DFT results

Q: What does rev-vdW-DF2 on r²SCAN+rVV10 geometries give for single Mn atom on freestanding InSe monolayer with one Se vacancy in the top Se layer (remark: not checked against measurements; a trap on the path costs more to leave; from below, a trap on the path costs more to leave; leaving the opening costs more)?
A: The Ea for penetration of the sheet from above, from the landing site is 0.65 eV.

Task: estimate the rev-vdW-DF2 on r²SCAN+rVV10 geometries result for 1T-HfS2 monolayer, free-standing, with adjacent upper-face and lower-face S vacancies at minimum separation and one Fe atom (remark: not checked against measurements; assumes that the spin changes freely).
Answer: activation energy for penetration of the sheet from the site where it lands 1.54 eV

Q: What does rev-vdW-DF2 on r²SCAN+rVV10 geometries give for Re adatom on freestanding h-BN (monolayer) with a four-atom pore, made by removing one N and its three neighbours, with all 6 rim atoms replaced by O (remark: not checked against measurements)?
A: The activation energy for penetration of the sheet from the site where it lands is 1.56 eV.

Q: What does r²SCAN+rVV10 give for a single Rh atom on free-standing graphene with a single C vacancy (biaxial tension, 2%) (remark: not checked against measurements; leaving the opening costs more)?
A: The activation energy for penetration of the sheet from the site where it lands is 2.86 eV.